With r2SCAN+rVV10, we obtain for zinc blende GaN with Li on 16.7% of the cation sites and Ta on 16.7% of the cation sites (stress-free, one quasi-random Ga32Li8Ta8N48 cell) (remark: not checked against measurements) an energy above the wurtzite phase of -24.4 meV per formula unit. With DFT-r2SCAN, we obtain for planar-constrained hexagonal h-AlN with 16.7% of the cations replaced by B and 16.7% by Lu (0 GPa, Al32B8Lu8N48 quasirandom supercell, single configuration) (remark: not checked against measurements) an energy above the wurtzite phase of 221.0 meV per formula unit. Calculations on Zn-doped zinc-blende BeO (25% of cations replaced) (0 GPa, Be36Zn12O48 quasirandom supercell, single configuration) with r2SCAN+rVV10 (remark: not checked against measurements) yield an energy above the wurtzite phase of 16.3 meV per formula unit. Calculations on zinc blende AlN with C on 2.08% of the anion sites and O on 2.08% of the anion sites (fully relaxed Al48CN46O supercell) with r2SCAN+rVV10 (remark: not checked against measurements) yield an energy above the wurtzite phase of 49.6 meV per formula unit. Calculations on planar-constrained hexagonal h-GaN with 8.33% of the cations replaced by Mg and 8.33% by Ge (0 GPa, Ga40Mg4Ge4N48 quasirandom supercell, single configuration) with r2SCAN+rVV10 (remark: not checked against measurements) yield an energy above the wurtzite phase of 434.2 meV per formula unit. Calculations on vacancy-compensated Hf-doped ZnO in the layered hexagonal phase, kept flat, with 2.08% Hf and 2.08% vacancies per cation site (0 GPa, Zn46HfO48 quasirandom supercell, single configuration) with DFT (LDA) (remark: not checked against measurements) yield an energy above the wurtzite phase of 91.0 meV per formula unit. With DFT-r2SCAN, we obtain for planar-constrained hexagonal h-AlN with 12.5% of the cations replaced by In and 12.5% by Y (0 GPa, Al36In6Y6N48 quasirandom supercell, single configuration) (remark: not checked against measurements) an energy above the wurtzite phase of 263.6 meV per formula unit. Calculations on zinc blende ZnO with In on 8.33% of the cation sites and compensating vacancies on 4.17% of the cation sites (stress-free, one quasi-random Zn42In4O48 cell) with DFT (LDA) (remark: not checked against measurements) yield an energy above the wurtzite phase of 9.4 meV per formula unit. With DFT-PBEsol, we obtain for planar-constrained hexagonal h-GaN with 4.17% of the cations replaced by Li and 8.33% by Si (0 GPa, Ga42Si4Li2N48 quasirandom supercell, single configuration) (remark: not checked against measurements) an energy above the wurtzite phase of 440.1 meV per formula unit. Calculations on layered hexagonal (held flat) BeO with Zn on 16.7% of the cation sites (stress-free, one quasi-random Be40Zn8O48 cell) with r2SCAN+rVV10 (remark: not checked against measurements) yield an energy above the wurtzite phase of 265.7 meV per formula unit. Calculations on cubic zinc-blende GaN with 6.25% of the cations substituted by Mg and 2.08% by W (0 GPa, Ga44Mg3WN48 quasirandom supercell, single configuration) with DFT-r2SCAN (remark: not checked against measurements) yield an energy above the wurtzite phase of 8.7 meV per formula unit. Calculations on cubic zinc-blende AlN with 8.33% of the cations substituted by In and 8.33% by Gd (0 GPa, Al40In4Gd4N48 quasirandom supercell, single configuration) with HSE06 on r2SCAN+rVV10 geometries (remark: not checked against measurements) yield an energy above the wurtzite phase of 54.0 meV per formula unit. With HSE06 on r2SCAN+rVV10 geometries, we obtain for cubic rocksalt (B1) AlN with magnesium and zirconium substituting 25% and 25% of the cations, respectively (0 GPa, Al24Mg12Zr12N48 quasirandom supercell, single configuration) (remark: the same calculation in r2SCAN+rVV10 missed its lab check) an energy above the wurtzite phase of 127.5 meV per formula unit. Calculations on zinc blende Al0.67Sc0.33N with Hf on 2.08% of the cation sites and C on 2.08% of the anion sites (stress-free, one quasi-random Al31Sc16HfCN47 cell) with DFT-PBEsol (remark: not checked against measurements) yield an energy above the wurtzite phase of 108.5 meV per formula unit. Calculations on rock salt Al0.75Sc0.25N with P on 2.08% of the anion sites (stress-free, one quasi-random Al36Sc12PN47 cell) with r2SCAN+rVV10 (remark: this method missed its lab check) yield an energy above the wurtzite phase of 210.9 meV per formula unit. Calculations on cubic zinc-blende AlN with 12.5% of the cations substituted by Sr and 12.5% by Si (0 GPa, Al36Sr6Si6N48 quasirandom supercell, single configuration) with DFT-PBEsol (remark: not checked against measurements) yield an energy above the wurtzite phase of 27.0 meV per formula unit. Calculations on planar-constrained hexagonal h-AlN with 4.17% of the cations replaced by Ga and 4.17% by Lu (0 GPa, Al44Ga2Lu2N48 quasirandom supercell, single configuration) with DFT (LDA) (remark: not checked against measurements) yield an energy above the wurtzite phase of 189.4 meV per formula unit. Calculations on cubic rocksalt (B1) AlN with gallium and lutetium substituting 8.33% and 8.33% of the cations, respectively (0 GPa, Al40Ga4Lu4N48 quasirandom supercell, single configuration) with r2SCAN+rVV10 (remark: this method missed its lab check) yield an energy above the wurtzite phase of 355.9 meV per formula unit. With HSE06 on r2SCAN+rVV10 geometries, we obtain for cubic zinc-blende AlN with 8.33% of the cations substituted by Zn and 8.33% by Ge (0 GPa, Al40Zn4Ge4N48 quasirandom supercell, single configuration) (remark: not checked against measurements) an energy above the wurtzite phase of 20.6 meV per formula unit. With HSE06 on r2SCAN+rVV10 geometries, we obtain for layered hexagonal (held flat) AlN with Be on 25% of the cation sites and Sn on 25% of the cation sites (stress-free, one quasi-random Al24Be12Sn12N48 cell) (remark: not checked against measurements) an energy above the wurtzite phase of 300.7 meV per formula unit. Calculations on cubic zinc-blende GaN with 8.33% of the cations substituted by Be and 8.33% by Zr (0 GPa, Ga40Be4Zr4N48 quasirandom supercell, single configuration) with DFT-r2SCAN (remark: not checked against measurements) yield an energy above the wurtzite phase of 8.7 meV per formula unit.